Calculated properties

1. H on O's site in a stack of monoclinic HfO2(010) between TiN(001) electrodes with 3.7 more O per nm², 10.0 Å from the electrode's outer plane at interface 1, in the monoclinic HfO2, at a site bonded to 3 Hf, 9.4×10¹³ per cm²: LAK (remark: one site in one model; includes a wider rearrangement of the stack; not checked against measurements) formation energy with E_F at the electrode Fermi level, relative to H2 and O2 molecules 4.76 eV